Computed values

Q: What does TASK give for a dangling bond on an N atom bonded to two Si and one Ga, near Si3N4/polar-GaN interfaces (1.1 Å inside the a-Si3N4 layer, measured from interface 1 with the Ga-face (0001) of GaN) (remark: one site in one model; the same calculation in HSE06 missed its lab check)?
A: The transition level above valence band of GaN (0/-1) is 1.11 eV.

Task: estimate the HSE06 hybrid DFT result for an N vacancy near the interface of SiO2 on the polar faces of GaN (1.3-Å depth in GaN relative to interface 1, (0001) (Ga-polar) GaN face adjoining SiO2, bonded to 4 Ga atoms) (remark: one site in one model; one charge is only metastable; the defect moves or rebonds away from this site; includes a wider rearrangement of the stack; this method missed its lab check).
Answer: transition level above valence band of GaN (-1/-2) 4.34 eV, transition level below conduction band of GaN (-1/-2) -1.13 eV, transition level above valence band of amorphous SiO2 (-1/-2) 5.37 eV, transition level below conduction band of amorphous SiO2 (-1/-2) 2.10 eV, transition level above valence band of GaN (-1/-3) 4.28 eV and transition level below conduction band of GaN (-1/-3) -1.07 eV

Task: estimate the TASK result for a Ga vacancy near the interface of Al2O3 on GaN(0001) (0.8 Å into GaN from interface 1, Ga-face GaN (0001) / Al2O3, mixed 3 N, 1 O coordination) (remark: one site in one model; includes a wider rearrangement of the stack; not converged with the cell's size; the same calculation in HSE06 missed its lab check).
Answer: transition level above valence band of GaN (-2/-3) 1.59 eV